DFT results

OZn, N at an interstitial site, charge +2, spin 1/2, about Cs symmetry, nucleus: Zn with 4 O at 1.93 to 2.15 Å, 2.88 Å from the atom with the most spin, mean of 2 alike; HSE06 hybrid DFT (remark: this charge is never the stable one); quadrupole coupling eQVzz/h of ⁶⁷Zn 34.3 MHz; field-gradient asymmetry η 0.13; net spin on the atom (in its Voronoi cell) 0.007 electrons; net s spin on the atom (in its PAW sphere) 0.002 electrons; net p spin on the atom (in its PAW sphere) 0.003 electrons; net d spin on the atom (in its PAW sphere) 0.003 electrons
monoclinic HfO₂ (space group No. 14), Ta–Si defect pair (Ta(Hf)–Si(Hf)), charge +1, C1 symmetry, local vibrational mode: the highest of 2, mainly a stretch of O-Si; PBEsol at r2SCAN's lattice (remark: its lab check passed, but had no case like this); harmonic wavenumber 914 cm-1
gaseous Sn(iPr-fmd)2, iPr-fmd: N,N'-diisopropylformamidinato; PBE0-D3(BJ); shortest Sn-N distance (centre to ligand) 2.188 Å; longest Sn-N distance (centre to ligand) 2.451 Å; intrinsic atomic orbital charge on the central Sn 0.70 e; Bader charge on the central Sn 1.24 e
polar orthorhombic (Pca21) HfO2 with Lu on 12.5% of the cation sites and Ta on 12.5% of the cation sites, stress-free, one quasi-random Hf24Lu4Ta4O64 cell, uniform polarization reversal through the tetragonal structure; r2SCAN+rVV10; volume per cation site (at the transition state) 33.37 Å³; calculated band gap (at the transition state) 4.16 eV
isolated neutral Sb–Pt atom pair, lowest electronic state found, head-on collision, vs. center-of-mass energy; scalar-relativistic ωB97M-V (remark: not checked against measurements; lacks spin-orbit coupling, which matters here); distance of closest approach (at 1 eV) 1.920 Å; distance of closest approach (at 3 eV) 1.854 Å; distance of closest approach (at 10 eV) 1.711 Å; distance of closest approach (at 30 eV) 1.520 Å; distance of closest approach (at 100 eV) 1.265 Å
O⁺ fragment ion production via e⁻ + HCHO → CH₂ + O⁺ + 2e⁻ in the gas phase; PBE0-D3(BJ)//ωB97X-D3(BJ) (remark: not checked against measurements); thermochemical threshold energy at 0 K 21.31 eV
low-density a-InGaZnO₄ (ρ = 5.53 g/cm³), Ga atom (bonded to 4 O at 1.83 to 1.88 Å), defect-free, melt-quenched sample 8; HSE06 on r2SCAN geometries (remark: such values missed their lab check; a learned potential made the glass); quadrupole coupling C_Q of ⁷¹Ga -11.0 MHz
clean W(110) surface, reaction HfCl4 → HfCl3* + Cl* at a full inhibitor layer of C6H6 (bound by C6H6 → C6H5* + ½ H2; 2.7 per nm²), surface cell area 1.48 nm², p = 10 Pa; transition-state theory on rev-vdW-DF2//r2SCAN+rVV10 (remark: not checked against measurements; from a constrained structure, not a true saddle; the top may be a constrained point on the way into the layer; with estimated vibrations); Arrhenius activation energy of the reaction from the adsorbed state (250 °C) 0.24 eV; log10 of the rate constant of the reaction from the adsorbed state in s⁻¹ (250 °C) 10.8; log10 of the reverse rate constant in s⁻¹ (250 °C) 12.2; log10 of the forward rate per site in s⁻¹, ignoring the reverse reaction (250 °C) 1.1
a-In–Ga–Zn–O with cation ratio In:Ga:Zn = 3:1:2, O atom (bonded to 4 In; 3.04 Å from the defect) at an O vacancy (charge 0; the missing O was bonded to 3 In and 1 Zn; nearest metals Zn at 1.6 Å, In at 1.9 Å, In at 2.5 Å, In at 2.9 Å and In at 3.1 Å); r2SCAN meta-GGA (remark: not checked against measurements; a learned potential made the glass; it may ionize in a larger cell; with the core hole its sign may differ); initial-state O 1s binding-energy shift (relative to its element's mean in the defect-free film) -0.27 eV; initial-state O 1s binding-energy shift (relative to the same atom without the defect) 0.11 eV
porous organosilicate glass (SiCOH) with a CH3:Si ratio of 2:3 (Si₂₇C₁₈O₄₅H₅₄ model), one Ne atom, saddle-point configuration at one amorphous cell's bottleneck, nearest atom 2.69 Å from the bottleneck center in the gas-free matrix, minimum penetrant–matrix distance Ne–H 2.71 Å; r2SCAN+rVV10 (remark: the glass is a bond-switching model; a lower path may be missing; the top is approximate, as no saddle converged); harmonic wavenumber of the guest with the glass held still (highest mode) 30 cm-1
a-In–Ga–Zn–O with cation ratio In:Ga:Zn = 2:1:1, O atom (bonded to 1 In and 3 Zn; 3.94 Å from the defect) at interstitial H (charge +1; as a hydroxyl; nearest metals Zn at 2.5 Å, In at 2.6 Å, In at 2.7 Å, In at 2.9 Å and In at 3.2 Å); r2SCAN meta-GGA (remark: such values missed their lab check; a learned potential made the glass); quadrupole coupling C_Q of ¹⁷O -2.49 MHz; field-gradient asymmetry η 0.27
Ga adatom on a freestanding GaSe monolayer; r2SCAN+rVV10; most stable charge with Fermi level in mid gap 1 e
SiHI₃(ads) → SiI₃(ads) + H(ads) on Si-terminated NiSi₂(111); optB88-vdW//rev-vdW-DF2 (remark: the same calculation in rev-vdW-DF2 missed its lab check); activation barrier from the adsorbed reactant 0.51 eV; energy of the transition state relative to the gas-phase reactant -0.32 eV
clean (100)-oriented TiN surface, surface Ti atom (bonded to 5 N, and to F of the adsorbate; 0.1 Å below the adsorbate-free surface's top heavy atom) beside reacted hexafluoroacetylacetone (enol) (split into C5H2F5O2 (on Ti) and F (on Ti)), θ = 0.86 nm⁻²; r2SCAN ΔSCF on r2SCAN+rVV10 geometries (remark: its lab check passed, but had no case like this; other products may be lower); core-level Ti 2p3/2 binding-energy shift (relative to the substrate's own line) 0.14 eV; initial-state part of the Ti 2p3/2 shift (relative to the substrate's own line) 0.22 eV; final-state (screening) part of the Ti 2p3/2 shift (relative to the substrate's own line) -0.08 eV
(2×2)-O/Ru(0001) with 1/4 ML of O at hcp sites, reaction Ru(dmbd)(CO)3 → Ru(dmbd)(CO)2* + CO* (Ru(dmbd)(CO)3 = tricarbonyl(2,3-dimethylbutadiene)ruthenium), 1.01 nm² of surface per supercell; RPBE//r2SCAN+rVV10 (remark: r2SCAN+rVV10 missed its lab check on barriers); activation barrier (from the adsorbed state) 0.34 eV; transition-state energy (relative to the separated reactants) 0.08 eV
AlMe3 adsorbed on bare Ge(111), with adatoms and rest atoms (2×2), associative (non-dissociative) adsorption at 0.60 nm⁻²; r2SCAN+rVV10 (remark: at best metastable, as a reacted form is lower in r2SCAN+rVV10); net Bader charge on the adsorbate -0.03 e; vacuum level shift on adsorption 0.32 eV
thermal ALD of Rh on Rh(111) from [RhCl(CO)2]2, then (CH3)3CNH2, doses: 10 Pa for 2 s then 100 Pa for 10 s, with 5 s purges; a mean-field microkinetic model on rev-vdW-DF2 (worse than guessing on published processes) (remark: this model missed its lab check; the model has no sink for the precursor's carbon, so any that stays limits growth; no growth of Rh; that may be false, as this functional puts deposition too far uphill); net Rh growth per cycle (200 °C) 0.017 atoms/nm²
bare Cu(111), C atom (bonded to 2 H and 2 C) of intact adsorbed CpH, coverage 1.14 per nm²; r2SCAN on r2SCAN+rVV10 geometries; Bader charge of C (ground state) 0.03 e; Bader charge of C (with the core hole, counting its charge) -1.10 e; adsorbate's gain of Bader electrons with the core hole (which overstates the charge transfer) 0.70
RuI adsorbed on Ru/Si-terminated CsCl-type RuSi(110); r2SCAN+rVV10//rev-vdW-DF2 (remark: the same calculation in rev-vdW-DF2 missed its lab check); formation energy (against Ru(s), HI(g) and H2(g)) -0.38 eV
AlNi₂Sc (space group No. 225); RPBE + Boltzmann transport with electron-phonon scattering (remark: the same calculation in r2SCAN missed its lab check); phonon-limited resistivity at 295 K 14.1 μΩ cm; electron mean free path at 295 K, as ρλ over the phonon-limited resistivity 6.48 nm
dissociation of adsorbed SiH₃SiH₂SiH₂ into adsorbed SiH₂SiH₂ and SiH₃ on the Si-terminated NbSi₂(101̄2) surface; optB88-vdW//rev-vdW-DF2 (remark: not checked against measurements; an adsorbate has partly split); reaction energy (each species adsorbed separately) -0.77 eV
normal-density amorphous SiO₂ generated by bond switching, one He atom, bottleneck geometry for a single cell: centre to nearest atom of the empty glass 2.1 Å, ring composition 9 Si and 9 O, shortest guest–glass separation He···O 2.32 Å; r2SCAN+rVV10 (remark: the glass is a bond-switching model); length of the hop over the barrier 5.8 Å; largest net move of an atom of the glass in the hop over the barrier 0.0 Å; barrier of that single hop from its shallower side (at coarser settings) 0.31 eV; barrier of that single hop from its deeper side (at coarser settings) 0.31 eV
the reaction Mo(CH3C(CH2)(CH3)N)((CH3)3CN)(N(CH3)2)2* → Mo((CH3)3CN)(N(CH3)2)2* + CH3C(CH2)(CH3)N* on Si-terminated hexagonal MoSi2(10-11); r2SCAN+rVV10//rev-vdW-DF2 (remark: the same calculation in rev-vdW-DF2 missed its lab check; the saddle has no imaginary mode on a rigid slab; the barrier may be too low, as DFT didn't follow the whole path); activation barrier from the adsorbed reactant 1.17 eV
gas-phase ligand exchange Ru(C2H5)Cp(CO)2 + AlH(CH3)2 → RuHCp(CO)2 + Al(C2H5)(CH3)2; transition-state theory with Eckart tunneling on PBE0-D3(BJ)//ωB97X-D3(BJ) (remark: not checked against measurements); log10 of the rate constant in cm³ molecule⁻¹ s⁻¹ (100 °C, high-pressure limit) -30.7; log10 of the rate constant in cm³ molecule⁻¹ s⁻¹ (200 °C, high-pressure limit) -27.5; log10 of the rate constant in cm³ molecule⁻¹ s⁻¹ (300 °C, high-pressure limit) -25.4; log10 of the rate constant in cm³ molecule⁻¹ s⁻¹ (400 °C, high-pressure limit) -23.9
the reaction CHC* → C2* + H* on Ni(111); RPBE//rev-vdW-DF2 (remark: not checked against measurements); reaction energy (each species adsorbed separately) 0.57 eV
aqueous Ge(SiH3)F2-SiH3, before any attack on the bond shown by the dash; ωB97M-V/SMD//B3LYP-D4; Ge-Si Wiberg bond order (bond to the leaving group) 0.93; intrinsic atomic orbital charge on the central Ge 0.97 e; intrinsic atomic orbital charge on the leaving Si 0.45 e; HOMO energy -9.785 eV; LUMO energy (may be a diffuse state) 0.693 eV
aqueous conversion of [Ce(H3SiO4)(H2O)7]²⁺ (dodecahedral, doublet, ligand bound by 1 O, protonated at O ×3) to [Ce(H3SiO4)(H2O)8]²⁺ (capped square antiprismatic, doublet, ligand bound by 1 O, protonated at O ×3), balanced by liquid water; ligand, in any protonation state: silicate; LC-ωPBE-D3(BJ)/SMD//B3LYP-D4 with no outer waters (remark: not checked against measurements); standard Gibbs energy change at 25 °C 19.1 kJ/mol
Mo(HCl)(NH)Cl(ads) on β-Mo₂N(001) (Mo/N-term.); rev-vdW-DF2 (remark: some starts fell apart, so it may be short-lived); shortest bond from adsorbate Mo to surface Mo 2.67 Å; shortest bond from adsorbate Cl to surface Mo 2.51 Å; shortest bond from adsorbate N to surface Mo 2.03 Å; longest Mo-Cl bond length within the adsorbate 2.71 Å; Cl-H bond length within the adsorbate 1.30 Å; Mo-N bond length within the adsorbate 1.88 Å
a-In–Ga–Zn–O with cation ratio In:Ga:Zn = 2:2:1, In atom (bonded to 5 O at 2.09 to 2.24 Å), defect-free, melt-quenched sample 4; r2SCAN meta-GGA (remark: such values missed their lab check, which had only other elements; a learned potential made the glass); quadrupole coupling C_Q of ¹¹⁵In 248 MHz; field-gradient asymmetry η 0.75
surface reaction CHCOH_ads → CCOH_ads + H_ads on single-crystal Ir(211); optB88-vdW//rev-vdW-DF2 (remark: the same calculation in rev-vdW-DF2 missed its lab check); activation barrier from the adsorbed reactant 0.70 eV; energy of the transition state relative to the gas-phase reactant -3.19 eV
amorphous Ga-Zn-O with Ga:Zn = 1:1, Zn atom (bonded to 4 O; 2.94 Å from the defect) at interstitial H (charge +1; as a hydroxyl; nearest metals Ga at 2.3 Å, Zn at 2.3 Å, Ga at 2.4 Å, Ga at 2.6 Å and Zn at 2.8 Å); r2SCAN meta-GGA (remark: such values missed their lab check; a learned potential made the glass); quadrupole coupling C_Q of ⁶⁷Zn 27.2 MHz; field-gradient asymmetry η 0.78
gaseous SiI3CH2CHCH2; PBE0-D3(BJ); shortest C-H distance 1.080 Å; longest C-H distance 1.09 Å; shortest C-C distance 1.330 Å; longest C-C distance 1.49 Å; Si-C distance 1.88 Å; shortest Si-I distance 2.430 Å